Computed values

## Ti3N2 (R-3c)
GGA-PBEsol results
modulus of elasticity in shear: 148 GPa
modulus of elasticity: 370 GPa

## Sn7AuAg16Te8S16(100) surface (Cm)
r2SCAN+rVV10 results
surface energy σ: 0.37 J/m2

## Ti4CN (P21/c)
r²SCAN results
crystal elongation from the Wulff construction: 1.07
flatness of the equilibrium crystal habit: 1.001
weighted surface energy of the Wulff shape: 2.63 J/m2
E_f of a 5 nm nanoparticle: -0.847 eV per atom
Wulff crystal sphericity: 0.95

## GaPtNi2(111) surface (P4/mmm)
r²SCAN results
adsorption energy E_ads of H at the r2SCAN level: -0.69 eV
r²SCAN adsorption energy of CO: -1.973 eV
E_ads(H) − E_ads(CO) (r²SCAN): 1.28 eV

## Ba3CaCr4P8O32 (C2)
HSE06 results
calculated density: 3.77 g/cm3
formation energy with respect to competing phases: 47 meV/atom

## VBe16Ge15As32 (P-4)
r2SCANh results
average volume per atom: 19.8 Å^3/atom

## AlGeO3(0001) surface (P-31m)
band alignment in G0W0 (on r2SCAN's bands) results
G0W0 ionization potential of the most stable surface: 8.03 eV
EA (G0W0, most stable surface): 1.69 eV

## Y3GeN (Cmcm)
r²SCAN results
modulus of elasticity in shear: 57 GPa
modulus of elasticity: 142 GPa